Relaxed structures from a DFT study of a Ge dangling bond (backed by two Si and one Ge) near the interface of SiO2 on relaxed Si0.25Ge0.75(001)

They can include metastable forms and reference structures, such as a clean host or a free molecule. Learned potentials proposed many of the starting structures, and made any amorphous part.

A reaction's end (Ge70H6NO72Si66, net moment 1 μB), relaxed in r2SCAN:
215
Lattice="11.2212 0 0 0 11.2212 0 0.0683 0.5976 30.4881" pbc="T T T"
O 10.557 5.591 0.095
O 11.141 0.333 0.34
O 5.378 9.306 0.442
O 3.577 11.128 0.429
Ge 6.674 1.186 0.489
Ge 1.668 7.436 0.47
Si 4.797 4.824 0.7
Si 6.684 6.386 0.707
Si 0.98 1.496 0.808
Si 10.087 10.387 0.815
Si 9.636 4.506 0.883
Si 5.885 8.377 1.698
Si 2.766 0.378 1.81
Ge 5.668 2.944 1.919
Ge 2.905 5.823 1.85
Ge 0.099 8.656 1.949
Ge 8.343 0.199 2.015
Ge 11.054 3.049 2.095
Ge 8.307 5.756 2.313
Ge 4.172 1.611 3.317
Ge 1.456 4.419 3.316
Ge 4.297 7.272 3.263
Ge 7.045 9.83 3.304
Ge 1.581 10.033 3.304
Ge 9.857 7.282 3.406
Ge 9.707 1.609 3.5
Ge 7.008 4.2 3.579
Ge 0.032 0.146 4.727
Ge 5.584 0.091 4.675
Si 2.823 3.015 4.739
Si 2.913 8.626 4.728
Ge 0.026 5.793 4.761
Ge 5.561 5.755 4.773
Si 8.471 8.622 4.808
Si 8.433 2.947 4.975
Ge 1.427 1.606 6.114
Ge 1.468 7.231 6.106
Ge 7.052 7.178 6.125
Si 4.224 9.978 6.141
Ge 6.99 1.495 6.174
Si 4.167 4.374 6.155
Si 9.854 4.389 6.187
Si 9.849 9.991 6.151
Ge 2.832 0.163 7.521
Ge 5.579 2.97 7.532
Ge 2.81 5.779 7.548
Ge 0.02 8.605 7.537
Ge 5.625 8.599 7.527
Ge 0.02 2.99 7.555
Ge 8.447 5.772 7.556
Ge 8.456 11.352 7.566
Ge 4.189 1.585 8.98
Ge 9.829 1.584 8.98
Ge 7.037 4.342 8.964
Ge 1.427 4.365 8.991
Ge 4.208 7.204 8.961
Ge 9.82 7.206 8.976
Ge 1.436 9.986 8.979
Ge 7.046 9.96 8.985
Si 2.831 2.99 10.379
Si 8.453 2.978 10.366
Ge 11.193 5.748 10.376
Ge 5.594 5.756 10.358
Si 2.837 8.6 10.368
Si 8.432 8.591 10.375
Ge 5.623 11.393 10.372
Ge 11.227 11.379 10.406
Si 4.201 4.356 11.743
Ge 1.425 7.169 11.722
Ge 7.021 7.186 11.74
Si 4.225 9.982 11.722
Si 9.791 9.967 11.739
Ge 1.442 1.614 11.789
Ge 7.059 1.609 11.767
Si 9.799 4.343 11.757
Ge 2.799 5.717 13.142
Ge 8.393 5.726 13.13
Ge 11.167 8.534 13.092
Ge 5.58 8.596 13.137
Ge 2.91 11.393 13.145
Ge 11.216 3.021 13.196
Ge 5.647 3.061 13.158
Ge 8.438 11.364 13.166
Ge 1.375 9.979 14.398
Ge 9.78 7.101 14.55
Ge 4.136 7.188 14.527
Ge 4.329 1.619 14.584
Ge 9.792 1.612 14.589
Ge 7.029 9.937 14.585
Ge 1.418 4.383 14.686
Ge 6.973 4.48 14.691
Si 8.455 8.548 15.934
Ge 0.044 11.371 15.896
Si 2.86 2.932 15.992
Si 8.397 3.016 15.97
Ge 11.186 5.816 16.112
Ge 5.527 5.972 16.127
Ge 5.708 11.362 16.051
Si 2.794 8.355 16.164
Ge 3.626 10.415 17.001
Si 1.956 0.976 17.054
Si 10.272 9.547 17.063
Si 0.733 7.84 17.228
H 3.491 7.558 17.269
Si 7.203 1.559 17.356
Si 4.244 4.326 17.366
Ge 9.88 4.194 17.463
Si 7.026 7.424 17.476
H 10.91 3.162 17.946
O 8.413 0.937 18.317
O 7.702 6.248 18.369
Si 5.515 2.682 18.529
O 3.272 5.044 18.518
O 6.556 8.571 18.569
O 9.935 9.995 18.613
O 1.749 0.993 18.71
N 3.676 9.818 18.741
O 4.29 1.643 18.911
O 0.935 7.725 18.885
H 2.807 9.389 19.038
Si 8.853 5.478 19.203
H 3.993 10.479 19.43
Si 9.067 11.122 19.379
Si 2.869 1.627 19.696
O 0.877 5.235 19.672
Si 2.376 4.661 19.809
O 9.901 6.587 19.776
O 2.308 3.086 20.033
O 6.144 3.139 19.953
Si 0.28 6.714 19.97
Si 6.763 9.178 20.061
O 7.827 10.383 20.1
O 10.052 0.644 20.453
O 8.138 4.763 20.477
O 5.42 9.798 20.743
Si 6.694 4.236 20.987
O 5.598 5.422 21.033
O 3.16 0.885 21.089
O 7.245 7.998 21.084
O 2.972 5.265 21.169
O 4.099 7.571 21.299
O 0.628 7.203 21.467
Si 4.271 6.022 21.714
Si 4.547 9.014 21.867
Si 10.592 11.466 21.938
O 10.007 9.978 22.162
O 0.976 11.371 22.2
O 3.228 9.825 22.303
O 6.856 3.496 22.4
Si 2.587 11.32 22.37
Si 7.019 7.939 22.69
O 9.985 1.278 23.015
Si 0.541 6.957 23.061
O 5.625 8.714 23.066
O 6.966 6.405 23.18
O 4.284 5.831 23.323
O 11.021 5.563 23.398
O 8.238 8.588 23.48
Si 9.716 9.176 23.523
O 1.994 6.997 23.743
O 3.108 0.717 23.77
O 10.879 8.105 23.757
Si 6.612 3.037 23.922
O 5.223 2.241 24.083
O 7.761 1.975 24.323
Si 9.374 1.985 24.33
O 9.841 3.509 24.305
Si 3.244 6.3 24.476
Si 10.162 5.028 24.657
Si 7.217 5.898 24.703
O 6.645 4.384 24.841
O 9.695 10.163 24.765
Si 4.093 1.397 24.864
O 8.815 5.878 24.92
O 2.8 5.005 25.32
O 3.936 7.38 25.454
O 9.88 1.294 25.709
O 3.198 2.439 25.704
O 6.529 6.969 25.72
O 4.755 11.57 25.924
O 11.023 5.111 26.015
Si 10.264 10.973 25.999
O 0.653 10.812 26.117
Si 3.226 3.887 26.395
Si 5.2 7.592 26.443
O 5.243 9.161 26.861
O 4.668 4.213 27.041
Si 4.526 10.584 27.205
O 9.606 10.351 27.343
O 2.923 10.42 27.385
Si 1.452 11.039 27.513
O 2.203 3.868 27.622
Si 10.756 5.073 27.6
O 1.375 1.391 27.833
O 5.013 6.725 27.801
O 9.248 5.58 27.935
O 10.966 3.559 28.18
Si 5.248 5.169 28.203
O 6.812 4.767 28.316
O 0.593 6.106 28.276
Si 1.21 2.882 28.404
O 5.058 11.183 28.636
Si 10.308 9.776 28.682
O 0.65 10.244 28.675
O 10.344 8.174 28.838
Si 8.083 5.437 29.046
Si 0.174 7.102 29.489
O 4.527 4.95 29.635
H 7.427 2.334 29.732
O 7.545 6.839 29.715
O 9.496 10.401 29.925
O 1.601 2.86 29.964
O 8.672 4.483 30.237
Si 5.104 11.35 30.274
H 2.743 9.055 30.432

A reaction's end (Ge70H6NO72Si66, net moment 1 μB), relaxed in r2SCAN:
215
Lattice="11.2212 0 0 0 11.2212 0 0.0683 0.5976 30.4881" pbc="T T T"
O 10.58 5.555 0.1
O 11.133 0.321 0.355
O 3.57 11.135 0.426
Ge 6.674 1.179 0.499
Ge 1.669 7.424 0.479
O 5.365 9.306 0.461
Si 4.792 4.827 0.712
Si 6.676 6.388 0.725
Si 0.96 1.49 0.828
Si 10.075 10.376 0.818
Si 9.634 4.494 0.891
Si 5.877 8.376 1.717
Si 2.762 0.378 1.812
Ge 5.668 2.941 1.924
Ge 2.902 5.818 1.869
Ge 8.339 0.189 2.03
Ge 0.094 8.647 1.952
Ge 11.04 3.038 2.121
Ge 8.309 5.754 2.319
Ge 4.172 1.605 3.322
Ge 1.453 4.41 3.331
Ge 4.295 7.266 3.284
Ge 7.043 9.823 3.321
Ge 1.579 10.027 3.308
Ge 9.86 7.274 3.416
Ge 9.702 1.594 3.524
Ge 7.01 4.195 3.586
Ge 0.036 0.136 4.747
Si 2.91 8.625 4.743
Ge 5.584 11.309 4.686
Si 2.827 3.007 4.75
Ge 5.566 5.748 4.79
Ge 0.027 5.788 4.775
Si 8.476 8.614 4.821
Si 8.431 2.942 4.99
Ge 1.437 1.599 6.13
Ge 1.469 7.224 6.122
Ge 7.061 7.17 6.141
Ge 6.991 1.488 6.19
Si 4.172 4.362 6.171
Si 9.858 4.383 6.2
Si 4.227 9.976 6.154
Si 9.854 9.978 6.17
Ge 2.844 0.161 7.544
Ge 5.631 8.597 7.538
Ge 0.029 2.987 7.567
Ge 5.585 2.959 7.552
Ge 2.815 5.771 7.56
Ge 8.458 5.766 7.576
Ge 0.026 8.593 7.56
Ge 8.459 11.344 7.579
Ge 4.203 1.579 9.014
Ge 9.843 1.573 8.985
Ge 7.049 4.333 8.979
Ge 1.434 4.363 9.009
Ge 4.219 7.196 8.968
Ge 9.83 7.194 9.008
Ge 1.452 9.974 8.994
Ge 7.051 9.952 9.002
Si 2.841 2.996 10.4
Si 8.472 2.968 10.372
Ge 11.213 5.742 10.415
Ge 5.607 5.754 10.366
Si 2.856 8.586 10.384
Si 8.434 8.586 10.396
Ge 5.634 11.375 10.409
Ge 11.242 11.37 10.408
Si 9.809 9.957 11.744
Ge 1.465 1.596 11.789
Ge 7.092 1.599 11.782
Si 9.815 4.318 11.78
Si 4.209 4.376 11.762
Ge 1.447 7.175 11.761
Ge 7.021 7.179 11.763
Si 4.236 9.952 11.761
Ge 5.664 3.06 13.138
Ge 8.41 5.722 13.135
Ge 11.183 8.554 13.113
Ge 11.243 2.985 13.206
Ge 2.829 5.74 13.197
Ge 5.589 8.566 13.199
Ge 2.897 11.368 13.154
Ge 8.482 11.358 13.183
Ge 4.357 1.587 14.542
Ge 9.818 7.082 14.544
Ge 1.394 9.969 14.477
Ge 9.856 1.569 14.635
Ge 7.096 9.905 14.592
Ge 1.445 4.35 14.682
Ge 6.98 4.468 14.676
Ge 4.136 7.2 14.661
Si 8.428 3.012 15.93
Si 2.917 2.898 15.954
Si 8.528 8.524 15.955
Si 2.67 8.599 15.977
Ge 0.083 11.346 16.028
Ge 5.761 11.358 16
Ge 11.236 5.804 16.091
Ge 5.558 5.927 16.172
Si 2.048 0.991 17.105
Ge 3.746 10.431 17.064
Si 10.338 9.466 17.183
Si 7.244 1.557 17.299
Si 0.856 7.758 17.288
Ge 9.878 4.195 17.43
Si 4.254 4.266 17.375
Si 7.051 7.416 17.459
H 10.88 3.145 17.93
O 8.447 0.921 18.261
O 7.715 6.301 18.435
Si 5.59 2.649 18.522
O 3.189 4.959 18.462
O 6.475 8.588 18.485
O 1.859 1.263 18.744
O 9.768 9.877 18.68
O 1.129 7.288 18.849
O 4.455 1.536 18.957
Si 8.854 5.451 19.196
N 1.264 9.849 19.405
Si 8.972 11.097 19.379
H 2.237 9.666 19.624
H 1.085 10.831 19.554
Si 3.064 1.632 19.765
O 0.848 4.915 19.816
O 9.968 6.495 19.756
O 6.263 3.102 19.927
Si 2.438 4.6 19.85
Si 0.34 6.454 19.981
Si 6.617 9.224 19.973
H 0.706 9.313 20.055
O 7.641 10.473 20.066
O 2.741 3.102 20.299
O 9.989 0.608 20.444
O 8.158 4.781 20.507
O 5.169 9.749 20.524
Si 6.72 4.212 20.985
O 5.572 5.35 21.012
O 7.149 8.084 21.02
O 3.208 0.743 21.082
O 2.95 5.474 21.082
O 0.651 7.095 21.433
O 4.206 7.571 21.491
Si 4.299 5.996 21.751
Si 4.512 9.095 21.868
Si 10.556 11.48 21.937
O 10.089 9.948 22.137
O 0.945 11.492 22.216
O 6.862 3.494 22.411
O 3.147 9.796 22.367
Si 2.553 11.316 22.394
Si 6.985 8.066 22.635
O 9.859 1.242 23.005
Si 0.574 6.879 23.03
O 5.702 9.023 22.997
O 6.793 6.551 23.171
O 4.24 5.641 23.33
O 11.057 5.487 23.374
O 8.29 8.564 23.388
Si 9.772 9.13 23.484
O 2.019 6.944 23.725
O 10.911 8.037 23.708
O 3.094 0.734 23.776
Si 6.572 3.082 23.94
O 5.182 2.289 24.102
Si 9.317 1.967 24.346
O 9.845 3.47 24.328
O 7.707 2.024 24.388
Si 3.254 6.24 24.472
Si 10.141 5.009 24.615
Si 7.18 5.97 24.646
O 8.788 5.885 24.745
O 9.743 10.087 24.748
O 6.593 4.463 24.808
Si 4.07 1.414 24.879
O 2.774 5.021 25.398
O 4.008 7.356 25.363
O 9.824 1.231 25.697
O 3.158 2.436 25.726
O 6.588 7.021 25.742
O 4.743 11.584 25.93
O 10.953 5.152 25.997
Si 10.255 10.924 25.989
O 0.647 10.816 26.122
Si 3.208 3.874 26.438
Si 5.213 7.595 26.421
O 5.208 9.162 26.851
O 4.662 4.173 27.07
Si 4.512 10.592 27.209
O 9.597 10.296 27.33
O 2.91 10.447 27.398
Si 1.431 11.047 27.525
Si 10.722 5.093 27.586
O 2.192 3.861 27.666
O 4.991 6.708 27.759
O 1.326 1.394 27.855
O 9.218 5.6 27.935
O 10.935 3.575 28.154
Si 5.235 5.165 28.206
O 6.798 4.768 28.33
O 0.573 6.114 28.258
Si 1.169 2.888 28.42
O 5.059 11.173 28.642
Si 10.294 9.759 28.689
O 0.635 10.229 28.676
O 10.328 8.162 28.88
Si 8.066 5.445 29.057
Si 0.175 7.087 29.498
O 4.514 4.979 29.642
H 7.433 2.324 29.744
O 7.527 6.844 29.727
O 9.482 10.411 29.919
O 1.544 2.875 29.982
O 8.666 4.487 30.239
Si 5.1 11.347 30.281
H 2.742 9.044 30.438

A reaction's end (Ge70H6NO72Si66, net moment 1 μB), relaxed in r2SCAN:
215
Lattice="11.2212 0 0 0 11.2212 0 0.0683 0.5976 30.4881" pbc="T T T"
O 10.575 5.569 0.1
O 11.141 0.33 0.344
O 3.577 11.133 0.429
Ge 6.677 1.185 0.496
Ge 1.673 7.432 0.477
O 5.375 9.308 0.451
Si 4.796 4.826 0.706
Si 6.682 6.388 0.716
Si 0.973 1.495 0.817
Si 10.085 10.385 0.815
Si 9.638 4.499 0.889
Si 5.884 8.379 1.708
Si 2.766 0.381 1.812
Ge 5.671 2.946 1.923
Ge 2.907 5.822 1.862
Ge 0.099 8.655 1.95
Ge 8.345 0.196 2.024
Ge 11.051 3.044 2.11
Ge 8.31 5.758 2.316
Ge 4.175 1.611 3.321
Ge 1.458 4.417 3.325
Ge 4.299 7.272 3.276
Ge 7.048 9.829 3.313
Ge 1.582 10.033 3.306
Ge 9.861 7.281 3.411
Ge 9.709 1.603 3.515
Ge 7.012 4.201 3.584
Ge 0.037 0.143 4.74
Ge 5.588 0.093 4.68
Si 2.828 3.014 4.747
Si 2.914 8.63 4.736
Ge 0.029 5.794 4.767
Ge 5.567 5.755 4.785
Si 8.477 8.621 4.815
Si 8.435 2.948 4.983
Ge 1.436 1.606 6.125
Ge 1.471 7.231 6.115
Ge 7.061 7.178 6.135
Si 4.229 9.982 6.147
Ge 6.994 1.495 6.183
Si 4.173 4.371 6.166
Si 9.859 4.39 6.193
Si 9.854 9.987 6.163
Ge 2.844 0.167 7.536
Ge 5.585 2.967 7.545
Ge 5.631 8.604 7.532
Ge 0.027 2.993 7.561
Ge 2.815 5.78 7.555
Ge 8.457 5.773 7.568
Ge 0.026 8.601 7.552
Ge 8.46 11.351 7.573
Ge 4.201 1.587 9.004
Ge 9.839 1.583 8.981
Ge 7.047 4.342 8.972
Ge 1.432 4.37 9
Ge 4.217 7.206 8.963
Ge 9.828 7.203 8.998
Ge 1.451 9.982 8.988
Ge 7.049 9.96 8.994
Si 2.839 3.004 10.391
Si 8.466 2.977 10.368
Ge 11.208 5.748 10.402
Ge 5.604 5.763 10.36
Si 2.852 8.595 10.38
Si 8.431 8.593 10.386
Ge 5.632 11.384 10.399
Ge 11.241 11.38 10.401
Ge 1.443 7.173 11.749
Si 9.804 9.967 11.731
Ge 1.46 1.611 11.783
Ge 7.083 1.609 11.776
Si 9.808 4.332 11.773
Si 4.206 4.384 11.753
Ge 7.019 7.188 11.757
Si 4.233 9.966 11.752
Ge 5.654 3.072 13.136
Ge 8.403 5.73 13.135
Ge 11.174 8.556 13.09
Ge 2.898 11.388 13.146
Ge 11.235 3.002 13.199
Ge 2.823 5.738 13.19
Ge 5.583 8.577 13.186
Ge 8.478 11.367 13.17
Ge 1.386 9.965 14.43
Ge 4.348 1.618 14.546
Ge 9.811 7.095 14.54
Ge 9.842 1.589 14.62
Ge 4.128 7.205 14.64
Ge 7.081 9.928 14.575
Ge 1.439 4.353 14.687
Ge 6.974 4.474 14.68
Si 8.419 3.018 15.945
Si 8.498 8.533 15.939
Si 2.661 8.612 15.939
Si 2.89 2.896 15.988
Ge 0.079 11.347 15.969
Ge 5.747 11.38 15.982
Ge 11.233 5.817 16.091
Ge 5.537 5.935 16.164
Ge 3.752 10.418 17.036
Si 2.029 0.938 17.105
Si 10.317 9.489 17.121
Si 7.225 1.56 17.313
Si 0.84 7.793 17.255
Ge 9.887 4.205 17.433
Si 4.238 4.288 17.392
Si 7.039 7.411 17.449
H 10.896 3.157 17.926
O 8.43 0.914 18.27
O 7.716 6.287 18.405
Si 5.553 2.654 18.525
O 3.22 4.997 18.519
O 6.486 8.572 18.497
H 4.068 10.072 18.484
O 1.808 1.116 18.746
O 9.862 9.923 18.655
O 4.384 1.562 18.918
O 1.041 7.41 18.859
N 1.55 9.78 19.134
Si 8.847 5.452 19.194
Si 9.008 11.099 19.368
Si 2.994 1.593 19.739
H 0.761 10.066 19.717
O 0.84 5.009 19.781
O 9.925 6.514 19.795
H 2.243 9.392 19.778
Si 2.401 4.597 19.86
O 6.179 3.097 19.956
Si 0.301 6.528 19.99
Si 6.661 9.196 19.986
O 7.709 10.421 20.062
O 2.558 3.055 20.206
O 10.005 0.616 20.444
O 8.129 4.752 20.474
O 5.237 9.751 20.566
Si 6.692 4.212 20.985
O 5.57 5.376 21.027
O 7.171 8.041 21.025
O 3.229 0.767 21.087
O 2.939 5.337 21.173
O 4.113 7.557 21.34
O 0.653 7.122 21.45
Si 4.271 6.006 21.735
Si 4.5 9.037 21.833
Si 10.571 11.479 21.933
O 10.066 9.961 22.144
O 0.965 11.447 22.18
O 3.157 9.78 22.329
O 6.861 3.492 22.407
Si 2.573 11.304 22.381
Si 6.992 8.003 22.637
O 9.919 1.26 23.01
Si 0.55 6.899 23.045
O 5.637 8.853 22.998
O 6.899 6.478 23.155
O 4.279 5.791 23.339
O 11.04 5.502 23.387
O 8.24 8.615 23.405
Si 9.736 9.149 23.491
O 1.992 6.974 23.748
O 10.862 8.041 23.715
O 3.103 0.706 23.775
Si 6.588 3.056 23.93
O 5.196 2.264 24.087
Si 9.338 1.969 24.343
O 9.831 3.483 24.333
O 7.725 1.991 24.357
Si 3.243 6.287 24.485
Si 10.147 5.013 24.641
Si 7.196 5.936 24.662
O 6.616 4.426 24.816
O 8.8 5.884 24.833
O 9.728 10.109 24.752
Si 4.08 1.4 24.87
O 2.796 5.009 25.349
O 3.948 7.385 25.434
O 9.844 1.248 25.702
O 3.176 2.433 25.71
O 6.543 7.001 25.708
O 4.753 11.577 25.928
O 10.988 5.133 26.008
Si 10.261 10.936 25.992
O 0.652 10.811 26.118
Si 3.219 3.877 26.412
Si 5.203 7.598 26.436
O 5.232 9.165 26.864
O 4.666 4.19 27.056
Si 4.522 10.591 27.211
O 9.603 10.31 27.334
O 2.919 10.437 27.392
Si 1.443 11.043 27.519
O 2.196 3.864 27.637
Si 10.74 5.085 27.596
O 1.349 1.393 27.842
O 5.014 6.714 27.78
O 9.234 5.591 27.936
O 10.951 3.568 28.168
Si 5.245 5.163 28.205
O 6.808 4.762 28.323
O 0.585 6.111 28.268
Si 1.19 2.886 28.41
O 5.061 11.184 28.641
Si 10.303 9.764 28.687
O 0.644 10.235 28.674
O 10.338 8.166 28.867
Si 8.076 5.439 29.053
Si 0.18 7.093 29.498
O 4.523 4.964 29.638
H 7.432 2.33 29.739
O 7.537 6.84 29.72
O 9.491 10.41 29.919
O 1.577 2.869 29.97
O 8.672 4.484 30.24
Si 5.106 11.352 30.28
H 2.746 9.05 30.434

A reaction's end (Ge70H6NO72Si66, net moment 1 μB), relaxed in r2SCAN:
215
Lattice="11.2212 0 0 0 11.2212 0 0.0683 0.5976 30.4881" pbc="T T T"
O 10.557 5.58 0.1
O 11.124 0.332 0.333
O 3.565 11.124 0.421
Ge 6.668 1.179 0.5
Ge 1.668 7.43 0.484
O 5.364 9.298 0.454
Si 4.792 4.817 0.701
Si 6.678 6.379 0.708
Si 0.964 1.492 0.806
Si 10.079 10.382 0.817
Si 9.632 4.496 0.887
Si 5.878 8.366 1.707
Si 2.751 0.374 1.803
Ge 5.657 2.937 1.922
Ge 2.9 5.812 1.859
Ge 8.335 0.188 2.024
Ge 0.089 8.652 1.951
Ge 11.044 3.039 2.103
Ge 8.297 5.746 2.313
Ge 4.155 1.602 3.313
Ge 1.446 4.41 3.324
Ge 4.29 7.261 3.273
Ge 7.034 9.82 3.311
Ge 1.572 10.03 3.303
Ge 9.845 7.274 3.405
Ge 9.698 1.599 3.509
Ge 6.997 4.191 3.58
Ge 0.022 0.136 4.734
Si 2.812 3.003 4.744
Si 2.9 8.621 4.728
Ge 5.567 11.306 4.672
Ge 5.553 5.743 4.782
Ge 0.012 5.787 4.763
Si 8.46 8.611 4.813
Si 8.42 2.939 4.979
Ge 1.415 1.597 6.122
Ge 1.452 7.227 6.106
Ge 7.043 7.168 6.132
Si 4.21 9.97 6.141
Ge 6.97 1.488 6.172
Si 4.155 4.36 6.159
Si 9.842 4.382 6.189
Si 9.836 9.981 6.155
Ge 2.821 0.154 7.53
Ge 5.564 2.958 7.542
Ge 2.797 5.772 7.535
Ge 5.607 8.589 7.523
Ge 11.226 8.595 7.545
Ge 11.226 2.984 7.556
Ge 8.437 5.762 7.566
Ge 8.435 11.346 7.551
Ge 4.175 1.576 8.997
Ge 9.802 1.576 8.968
Ge 7.025 4.333 8.974
Ge 1.417 4.365 8.983
Ge 4.193 7.188 8.958
Ge 9.805 7.198 8.991
Ge 1.425 9.973 8.988
Ge 7.024 9.955 8.972
Si 2.813 2.994 10.377
Si 8.44 2.969 10.372
Ge 5.577 5.744 10.366
Ge 11.189 5.74 10.385
Si 2.83 8.581 10.374
Si 8.395 8.587 10.368
Ge 5.611 11.375 10.384
Ge 11.2 11.375 10.388
Ge 1.419 7.161 11.742
Ge 6.998 7.182 11.748
Si 4.208 9.958 11.731
Si 9.76 9.961 11.713
Ge 1.412 1.615 11.759
Ge 7.042 1.601 11.778
Si 4.185 4.346 11.757
Si 9.788 4.34 11.759
Ge 8.384 5.725 13.129
Ge 11.115 8.533 13.057
Ge 2.879 11.407 13.087
Ge 5.626 3.049 13.178
Ge 11.205 3.012 13.191
Ge 2.799 5.709 13.172
Ge 5.559 8.578 13.171
Ge 8.443 11.366 13.163
Ge 1.329 9.987 14.332
Ge 4.288 1.59 14.586
Ge 9.793 1.613 14.605
Ge 9.779 7.096 14.555
Ge 4.124 7.169 14.601
Ge 7.05 9.924 14.58
Ge 1.421 4.349 14.697
Ge 6.97 4.469 14.7
Si 2.567 8.555 15.794
Si 8.474 8.546 15.947
Ge 0.042 11.363 15.903
Si 2.873 2.924 16.037
Si 8.389 3.015 15.978
Ge 5.779 11.402 16.028
Ge 11.199 5.806 16.102
Ge 5.544 5.931 16.151
Ge 3.643 10.42 16.795
Si 1.966 0.95 17.079
Si 10.305 9.522 17.078
Si 0.781 7.814 17.207
Si 7.249 1.549 17.389
Si 4.266 4.306 17.396
Ge 9.886 4.193 17.463
Si 7.03 7.417 17.457
H 10.901 3.16 17.982
O 8.497 0.962 18.335
O 7.727 6.3 18.408
Si 5.548 2.655 18.535
O 3.318 5.135 18.518
O 6.462 8.554 18.552
O 9.976 9.971 18.639
H 3.755 8.697 18.713
N 3.496 9.68 18.695
O 1.858 0.834 18.759
O 4.371 1.557 18.947
O 1.033 7.712 18.873
H 2.528 9.747 19.001
Si 8.883 5.497 19.201
H 4.101 10.153 19.367
Si 9.105 11.113 19.381
Si 2.938 1.607 19.698
O 0.91 5.23 19.675
Si 2.413 4.666 19.776
O 9.95 6.604 19.758
O 2.346 3.076 19.884
O 6.168 3.149 19.957
Si 0.328 6.717 19.956
Si 6.769 9.168 20.026
O 7.822 10.376 20.057
O 10.072 0.63 20.473
O 8.167 4.789 20.484
O 5.361 9.756 20.644
Si 6.723 4.248 20.983
O 5.625 5.439 21.032
O 3.188 0.938 21.135
O 7.243 8.01 21.067
O 3.007 5.196 21.173
O 4.081 7.552 21.28
O 0.668 7.203 21.458
Si 4.282 5.998 21.712
Si 4.535 8.999 21.844
Si 10.609 11.464 21.958
O 10.039 9.968 22.167
O 0.996 11.383 22.213
O 3.222 9.829 22.254
O 6.873 3.513 22.401
Si 2.604 11.335 22.389
Si 7.027 7.95 22.675
O 9.994 1.269 23.033
O 5.632 8.745 23.021
Si 0.556 6.944 23.05
O 6.96 6.426 23.176
O 4.293 5.837 23.321
O 11.045 5.544 23.381
O 8.237 8.61 23.461
Si 9.729 9.167 23.524
O 2.007 7.001 23.741
O 10.873 8.075 23.747
O 3.142 0.681 23.797
Si 6.622 3.049 23.921
O 5.237 2.244 24.08
O 7.773 1.991 24.326
Si 9.386 1.984 24.347
O 9.873 3.501 24.327
Si 3.254 6.303 24.479
Si 10.181 5.029 24.65
Si 7.226 5.909 24.697
O 6.647 4.399 24.836
O 9.713 10.147 24.767
Si 4.119 1.398 24.88
O 8.826 5.878 24.882
O 2.809 5.009 25.32
O 3.956 7.386 25.444
O 9.874 1.278 25.721
O 3.207 2.443 25.694
O 6.548 6.983 25.716
O 4.785 11.583 25.945
O 11.032 5.147 26.009
Si 10.271 10.959 26.007
O 0.661 10.808 26.117
Si 3.232 3.887 26.397
Si 5.214 7.595 26.445
O 5.253 9.164 26.859
O 4.675 4.212 27.038
Si 4.538 10.586 27.217
O 9.612 10.329 27.344
O 2.933 10.425 27.375
Si 1.459 11.037 27.515
O 2.208 3.864 27.62
Si 10.757 5.081 27.596
O 1.38 1.39 27.827
O 5.022 6.721 27.793
O 9.248 5.583 27.928
O 10.964 3.557 28.146
Si 5.254 5.165 28.204
O 6.818 4.763 28.309
O 0.599 6.098 28.286
Si 1.205 2.881 28.397
O 5.064 11.175 28.647
Si 10.316 9.765 28.689
O 0.656 10.24 28.674
O 10.354 8.165 28.843
Si 8.086 5.435 29.045
Si 0.181 7.093 29.503
O 4.527 4.949 29.63
H 7.416 2.323 29.738
O 7.541 6.833 29.714
O 9.494 10.394 29.922
O 1.577 2.864 29.96
O 8.677 4.476 30.229
Si 5.1 11.345 30.288
H 2.743 9.046 30.439
